Computed values

Ti₂NiSi₂ (C2/m) | r2SCAN meta-GGA (remark: metallic, and in good metals electrons carry most of the heat) | ratio of bulk to shear moduli (K/G): 2.17 | longitudinal elastic wave velocity (v_l): 7.39 km/s | transverse sound velocity: 3.95 km/s | average elastic wave velocity v_m: 4.42 km/s | Debye temp.: 548 K | glass limit of κ_lat: 1.5 W/m-K
La₂IrAu (R3̄m) | r2SCAN meta-GGA (remark: metallic, and in good metals electrons carry most of the heat) | ratio of bulk to shear moduli (K/G): 2.51 | longitudinal elastic wave velocity (v_l): 3.18 km/s | transverse sound velocity: 1.62 km/s | average elastic wave velocity v_m: 1.82 km/s | Debye temp.: 178 K | glass limit of κ_lat: 0.39 W/m-K
paracelsian-type SrGa₂Si₂O₈ | r2SCAN meta-GGA | ratio of bulk to shear moduli (K/G): 2.16 | longitudinal elastic wave velocity (v_l): 5.72 km/s | transverse sound velocity: 3.06 km/s | average elastic wave velocity v_m: 3.42 km/s | Debye temp.: 424 K | glass limit of κ_lat: 1.1 W/m-K
Sc₃Ag₄Al₄ (Immm) | r2SCAN meta-GGA (remark: metallic, and in good metals electrons carry most of the heat) | ratio of bulk to shear moduli (K/G): 1.71 | longitudinal elastic wave velocity (v_l): 5.47 km/s | transverse sound velocity: 3.14 km/s | average elastic wave velocity v_m: 3.49 km/s | Debye temp.: 393 K | glass limit of κ_lat: 0.94 W/m-K